Simulation summary

Calculations on the reaction MoCl5 → MoCl4* + Cl* (opening one of the surface's Si-O bonds) on fluorine-functionalized amorphous SiO₂ at a coverage of 4.1 F/nm² (1.45 nm² cell) with r²SCAN+rVV10 (remark: one patch of a glass that a learned potential made; the slab has a lower form) yield a Bader net atomic charge of the reacting Si at the saddle point of 3.28 e, a Bader net atomic charge of the reacting O at the saddle point of -1.39 e, a Bader net atomic charge of the reacting Mo at the saddle point of 2.23 e and a Bader net atomic charge of the reacting Cl at the saddle point of -0.70 e.